When a Ga atom (neighbours O at 1.86, 1.96, 2.01 and 2.03 Å; H at 1.57 Å; nearest metal Ga at 2.90 Å; 1.57 Å from the defect) at an O vacancy with one H 2.6 Å away (charge -1; as H on metal; the missing O was bonded to 1 In and 2 Ga; the metals nearest to the vacant site are Ga at 1.4 Å, In at 1.9 Å, Ga at 2.1 Å, Zn at 3.1 Å and Ga at 3.4 Å) in In-Ga-Zn oxide (amorphous, 1:4:1 metal atomic ratio) is calculated with r2SCAN (remark: not checked against measurements; a learned potential made the glass; metals trap two of the electrons, and in HSE06 such forms are almost never as stable as charge +1; without the cell's charged background, about 0.2 eV higher per unit of positive charge; with the core hole its sign may differ), the ΔEB(Ga 1s, initial state) with respect to the pristine-film Ga average is -0.50 eV and the initial-state Ga 1s core-level binding energy shift relative to the same atom in the defect-free structure is 0.02 eV. When a Ga atom (bonded to 4 O; 3.21 Å from the defect) at an O vacancy (charge +2; the missing O was bonded to 1 In and 2 Ga; nearest metals Ga at 2.0 Å, In at 2.6 Å, Zn at 2.8 Å, Ga at 2.8 Å and Ga at 3.2 Å) in amorphous InGaZnO4 of low density (5.24 g/cm³) is calculated with r2SCAN (remark: not checked against measurements; a learned potential made the glass; includes a lasting rearrangement of the glass; without the cell's charged background, about 0.2 eV higher per unit of positive charge; with the core hole its sign may differ), the ΔEB(Ga 1s, initial state) with respect to the pristine-film Ga average is -0.05 eV and the initial-state Ga 1s core-level binding energy shift relative to the same atom in the defect-free structure is -0.08 eV. When a Ga atom (bonded to 5 O; to 6 O without the defect; 3.89 Å from the defect) at an O vacancy (charge +2; the missing O was bonded to 3 Ga; nearest metals Ga at 1.7 Å, Ga at 2.4 Å, Ga at 2.7 Å, Ga at 2.9 Å and Ga at 3.2 Å) in amorphous oxide of Ga and Zn in the atomic ratio 5:1 is calculated with r2SCAN (remark: not checked against measurements; a learned potential made the glass; without the cell's charged background, about 0.2 eV higher per unit of positive charge; with the core hole its sign may differ), the ΔEB(Ga 1s, initial state) with respect to the pristine-film Ga average is -0.37 eV and the initial-state Ga 1s core-level binding energy shift relative to the same atom in the defect-free structure is 0.22 eV. When a Ga atom (bonded to 4 O; 3.71 Å from the defect) at an O vacancy holding one H (charge +1; as H on metal; the missing O was bonded to 3 Ga; nearest metals Ga at 1.9 Å, Ga at 2.1 Å, Ga at 2.1 Å, Ga at 3.0 Å and Ga at 3.2 Å) in Ga2O3 in the amorphous phase is calculated with r2SCAN (remark: not checked against measurements; a learned potential made the glass; without the cell's charged background, about 0.2 eV higher per unit of positive charge; with the core hole its sign may differ), the ΔEB(Ga 1s, initial state) with respect to the pristine-film Ga average is -0.03 eV and the initial-state Ga 1s core-level binding energy shift relative to the same atom in the defect-free structure is 0.01 eV. We ran r2SCAN on a Ga atom (bonded to 5 O; to 4 O without the defect; 3.91 Å from the defect) at interstitial H (charge -1; as a hydroxyl; nearest metals Ga at 2.4 Å, Zn at 2.5 Å, Ga at 2.7 Å, Zn at 2.8 Å and Ga at 2.9 Å) in amorphous oxide of Ga and Zn in the atomic ratio 2:1 (remark: not checked against measurements; a learned potential made the glass; metals trap two of the electrons; includes a lasting rearrangement of the glass; without the cell's charged background, about 0.2 eV higher per unit of positive charge; with the core hole its sign may differ) and found that its ΔEB(Ga 1s, initial state) with respect to the pristine-film Ga average is -0.05 eV and its initial-state Ga 1s core-level binding energy shift relative to the same atom in the defect-free structure is -0.01 eV. We ran r2SCAN on a Ga atom (bonded to 5 O; 3.41 Å from the defect) at an O vacancy (charge +2; the missing O was bonded to 1 In and 2 Ga; nearest metals In at 1.9 Å, Ga at 2.2 Å, Ga at 2.7 Å, Ga at 3.4 Å and Ga at 3.5 Å) in amorphous In-Ga-Zn oxide (In:Ga:Zn = 3:2:1) (remark: not checked against measurements; a learned potential made the glass; includes a lasting rearrangement of the glass; without the cell's charged background, about 0.2 eV higher per unit of positive charge; with the core hole its sign may differ) and found that its ΔEB(Ga 1s, initial state) with respect to the pristine-film Ga average is -0.04 eV and its initial-state Ga 1s core-level binding energy shift relative to the same atom in the defect-free structure is 0.07 eV. When a Ga atom (bonded to 5 O; to 4 O without the defect; 3.61 Å from the defect) at interstitial H (charge -1; as H on metal; nearest metals Ga at 1.5 Å, Ga at 1.7 Å, Ga at 2.9 Å, In at 3.0 Å and In at 3.3 Å) in amorphous oxide of In and Ga in the atomic ratio 1:1 is calculated with r2SCAN (remark: not checked against measurements; a learned potential made the glass; usually not the lowest form at this charge; without the cell's charged background, about 0.2 eV higher per unit of positive charge; with the core hole its sign may differ), the ΔEB(Ga 1s, initial state) with respect to the pristine-film Ga average is -0.04 eV and the initial-state Ga 1s core-level binding energy shift relative to the same atom in the defect-free structure is 0.09 eV. We ran r2SCAN on a Ga atom (bonded to 4 O; 3.08 Å from the defect) at an O vacancy holding two H (charge 0; as two H on metals; the missing O was bonded to 2 In and 2 Zn; nearest metals In at 2.0 Å, Zn at 2.1 Å, Zn at 2.2 Å, In at 2.9 Å and Ga at 3.1 Å) in amorphous In-Ga-Zn oxide (In:Ga:Zn = 1:1:4) (remark: not checked against measurements; a learned potential made the glass; with the core hole its sign may differ) and found that its ΔEB(Ga 1s, initial state) with respect to the pristine-film Ga average is 0.35 eV and its initial-state Ga 1s core-level binding energy shift relative to the same atom in the defect-free structure is 0.40 eV. When a Ga atom (bonded to 4 O; 3.51 Å from the defect) at an O vacancy (charge +2; the missing O was bonded to 2 Ga and 1 Zn; nearest metals Ga at 2.0 Å, Ga at 2.4 Å, Zn at 2.7 Å, Ga at 3.5 Å and Ga at 3.7 Å) in amorphous oxide of Ga and Zn in the atomic ratio 1:1 is calculated with r2SCAN (remark: not checked against measurements; a learned potential made the glass; without the cell's charged background, about 0.2 eV higher per unit of positive charge; with the core hole its sign may differ), the ΔEB(Ga 1s, initial state) with respect to the pristine-film Ga average is 0.07 eV and the initial-state Ga 1s core-level binding energy shift relative to the same atom in the defect-free structure is 0.22 eV. We ran r2SCAN on a Ga atom (bonded to 5 O; 2.49 Å from the defect) at interstitial H (charge +1; as a hydroxyl; nearest metals Ga at 2.5 Å, In at 2.6 Å, Ga at 2.6 Å, In at 2.7 Å and In at 2.9 Å) in amorphous oxide of In and Ga in the atomic ratio 1:2 (remark: not checked against measurements; a learned potential made the glass; without the cell's charged background, about 0.2 eV higher per unit of positive charge; with the core hole its sign may differ) and found that its ΔEB(Ga 1s, initial state) with respect to the pristine-film Ga average is 0.20 eV and its initial-state Ga 1s core-level binding energy shift relative to the same atom in the defect-free structure is 0.36 eV. We ran r2SCAN on a Ga atom (bonded to 4 O; 3.62 Å from the defect) at interstitial H (charge -1; as a hydroxyl; nearest metals Ga at 2.5 Å, Ga at 2.6 Å, Ga at 2.8 Å, Ga at 3.0 Å and Ga at 3.2 Å) in amorphous oxide of In and Ga in the atomic ratio 1:5 (remark: not checked against measurements; a learned potential made the glass; metals trap two of the electrons, and in HSE06 such forms are almost never as stable as charge +1; includes a lasting rearrangement of the glass; without the cell's charged background, about 0.2 eV higher per unit of positive charge; with the core hole its sign may differ) and found that its ΔEB(Ga 1s, initial state) with respect to the pristine-film Ga average is -0.73 eV and its initial-state Ga 1s core-level binding energy shift relative to the same atom in the defect-free structure is -0.23 eV. We ran r2SCAN on a Ga atom (neighbours O at 1.88, 1.90 and 1.90 Å; H at 1.53 Å; nearest metal Ga at 3.06 Å; 1.53 Å from the defect) at interstitial H (charge -1; as H on metal; nearest metals Ga at 1.5 Å, Ga at 2.4 Å, Ga at 2.8 Å, Ga at 3.1 Å and Ga at 3.3 Å) in amorphous In-Ga-Zn oxide (In:Ga:Zn = 2:3:1) (remark: not checked against measurements; a learned potential made the glass; usually not the lowest form at this charge; includes a lasting rearrangement of the glass; without the cell's charged background, about 0.2 eV higher per unit of positive charge; with the core hole its sign may differ) and found that its ΔEB(Ga 1s, initial state) with respect to the pristine-film Ga average is 0.04 eV and its initial-state Ga 1s core-level binding energy shift relative to the same atom in the defect-free structure is -0.50 eV. We ran r2SCAN on a Ga atom (bonded to 4 O; 3.79 Å from the defect) at an O vacancy with one H 4.0 Å away (charge -1; as H on metal; the missing O was bonded to 1 Ga and 2 Zn; the metals nearest to the vacant site are Zn at 1.4 Å, Zn at 1.7 Å, Ga at 2.1 Å, Ga at 3.1 Å and Zn at 3.2 Å) in amorphous oxide of Ga and Zn in the atomic ratio 1:2 (remark: not checked against measurements; a learned potential made the glass; metals trap two of the electrons, and in HSE06 such forms are almost never as stable as charge +1; without the cell's charged background, about 0.2 eV higher per unit of positive charge; with the core hole its sign may differ) and found that its ΔEB(Ga 1s, initial state) with respect to the pristine-film Ga average is -0.20 eV and its initial-state Ga 1s core-level binding energy shift relative to the same atom in the defect-free structure is 0.07 eV. We ran r2SCAN on a Ga atom (neighbours O at 1.90, 1.95, 1.97, 2.00, 2.14 and 2.22 Å; nearest metal Ga at 2.89 Å; 2.63 Å from the defect) at interstitial H (charge +1; as a hydroxyl; nearest metals In at 2.6 Å, Ga at 2.6 Å, In at 2.7 Å, In at 2.8 Å and In at 3.5 Å) in amorphous oxide of In and Ga in the atomic ratio 2:1 (remark: not checked against measurements; a learned potential made the glass; without the cell's charged background, about 0.2 eV higher per unit of positive charge; with the core hole its sign may differ) and found that its ΔEB(Ga 1s, initial state) with respect to the pristine-film Ga average is 0.16 eV and its initial-state Ga 1s core-level binding energy shift relative to the same atom in the defect-free structure is 0.29 eV. When a Ga atom (bonded to 4 O; 2.97 Å from the defect) at interstitial H (charge -1; as a hydroxyl; nearest metals Zn at 2.4 Å, Zn at 2.5 Å, Ga at 2.5 Å, In at 2.8 Å and Ga at 3.0 Å) in In-Ga-Zn oxide (amorphous, 2:1:3 metal atomic ratio) is calculated with r2SCAN (remark: not checked against measurements; a learned potential made the glass; metals trap two of the electrons, and in HSE06 such forms are almost never as stable as charge +1; includes a lasting rearrangement of the glass; without the cell's charged background, about 0.2 eV higher per unit of positive charge; with the core hole its sign may differ), the ΔEB(Ga 1s, initial state) with respect to the pristine-film Ga average is -0.09 eV and the initial-state Ga 1s core-level binding energy shift relative to the same atom in the defect-free structure is -0.26 eV. When a Ga atom (bonded to 4 O; 2.74 Å from the defect) at interstitial H (charge -1; as a hydroxyl; nearest metals Zn at 2.6 Å, Zn at 2.6 Å, In at 2.6 Å, In at 2.6 Å and Ga at 2.7 Å) in In-Ga-Zn oxide (amorphous, 5:1:3 metal atomic ratio) is calculated with r2SCAN (remark: not checked against measurements; a learned potential made the glass; metals trap two of the electrons, and in HSE06 such forms are almost never as stable as charge +1; includes a lasting rearrangement of the glass; without the cell's charged background, about 0.2 eV higher per unit of positive charge; with the core hole its sign may differ), the ΔEB(Ga 1s, initial state) with respect to the pristine-film Ga average is -0.10 eV and the initial-state Ga 1s core-level binding energy shift relative to the same atom in the defect-free structure is -0.05 eV.